DFT results

We ran GFN1-xTB (tight binding) on SnPb₃SeTe₃ (space group P4/mmm) (under uniaxial strain of +1% in the [110] direction, other dimensions fixed) and found that its energy relative to the unstrained structure is 2.660 meV/atom and its uniaxial tensile stress (negative in compression) is 3.022 GPa.